Computed values

Crystal & System & Theory & Total spin magnetic moment of the cell [μ_B] & Maximum local spin moment [μ_B] \\
\hline
CrInS₃ & neutral In-site vacancy in a sheet, 20-atom host supercell & PBEsol & 9 & 2.610 \\